According to harmonic transition-state theory on RPBE//rev-vdW-DF2, the reaction MoCp(CO)(NO)* → MoCp(NO)* + CO* on Mo(321) (remark: the barrier may be far too high, as the path may not begin at the reactant's lowest pose; only an estimate, as no saddle converged) has a log10 of the forward rate constant in s⁻¹ (200 °C) of 8.7, a log10 of the forward rate constant in s⁻¹ (300 °C) of 9.4, a log10 of the forward rate constant in s⁻¹ (400 °C) of 9.8 and a log10 of the backward rate constant in s⁻¹ (300 °C, per site at unit coverages) of 11.7. At the harmonic transition-state theory on RPBE//rev-vdW-DF2 level, the step with initial state cyclo[CCCCH(O)CH]* and final state CCHCH(O)CC* on Ru (10-15) shows a log10 of the forward rate constant in s⁻¹ (200 °C) of 4.9, a log10 of the forward rate constant in s⁻¹ (300 °C) of 6.3, a log10 of the forward rate constant in s⁻¹ (400 °C) of 7.3 and a log10 of the backward rate constant in s⁻¹ (300 °C) of 1.1. At the harmonic transition-state theory on r2SCAN+rVV10//rev-vdW-DF2 level, the Cl-elimination step SiCl3N(C(CH3)(NCH3))(CH3)(ad) → SiCl2N(C(CH3)(NCH3))(CH3)(ad) + Cl(ad) on the Ni/Si termination of NiSi(111) (remark: the same calculation in rev-vdW-DF2 missed its lab check on barriers; a lower, chelated state may have been missed) shows a log10 of the forward rate constant in s⁻¹ (200 °C) of 3.8, a log10 of the forward rate constant in s⁻¹ (300 °C) of 5.5 and a log10 of the forward rate constant in s⁻¹ (400 °C) of 6.7. According to harmonic transition-state theory on r2SCAN+rVV10//rev-vdW-DF2, the reaction NH3* + F* → NH2* + HF* on Rh(111) precovered with 6.0 N per nm² (1.01 nm² cell) (remark: the same calculation in rev-vdW-DF2 missed its lab check on clean surfaces' barriers; the layer has a lower arrangement that the search missed; a lower minimum lies just before the saddle; the slab's lower magnetic state isn't used) has a log10 of the forward rate constant in s⁻¹ (200 °C, per site at unit coverages) of 3.2, a log10 of the forward rate constant in s⁻¹ (300 °C, per site at unit coverages) of 4.9 and a log10 of the forward rate constant in s⁻¹ (400 °C, per site at unit coverages) of 6.0. According to harmonic transition-state theory on r2SCAN+rVV10//rev-vdW-DF2, the reaction CH3CHC(O)CHCHCHCH* → CH3CHC(O)CHCHCHC* + H* on Ir(111) (remark: the same calculation in rev-vdW-DF2 missed its lab check on barriers) has a log10 of the forward rate constant in s⁻¹ (200 °C) of 9.0, a log10 of the forward rate constant in s⁻¹ (300 °C) of 9.7, a log10 of the forward rate constant in s⁻¹ (400 °C) of 10.3 and a log10 of the backward rate constant in s⁻¹ (300 °C, per site at unit coverages) of 7.7. According to harmonic transition-state theory on RPBE//rev-vdW-DF2, TiF3_ad → TiF2_ad + F_ad on Al-terminated γ-TiAl (110) (remark: may include the slab's own magnetism) has a log10 of the forward rate constant in s⁻¹ (200 °C) of 6.4, a log10 of the forward rate constant in s⁻¹ (300 °C) of 7.6, a log10 of the forward rate constant in s⁻¹ (400 °C) of 8.4 and a log10 of the backward rate constant in s⁻¹ (300 °C, per site at unit coverages) of 11.2. According to harmonic transition-state theory on optB88-vdW//rev-vdW-DF2, the reaction Mo((CH3)3CN)2(N(CH3)2)2* → Mo((CH3)3CN)2(N(CH3)2)* + N(CH3)2* on Si-terminated tetragonal MoSi2(112) (remark: the same calculation in rev-vdW-DF2 missed its lab check on barriers; the saddle has no imaginary mode on a rigid slab; the barrier may be too low, as DFT didn't follow the whole path) has a log10 of the forward rate constant in s⁻¹ (200 °C) of 9.8, a log10 of the forward rate constant in s⁻¹ (300 °C) of 10.4, a log10 of the forward rate constant in s⁻¹ (400 °C) of 10.8, a log10 of the backward rate constant in s⁻¹ (300 °C, per site at unit coverages) of -2.9 and a log10 of the reaction probability per collision from the gas (300 °C) of 0.0.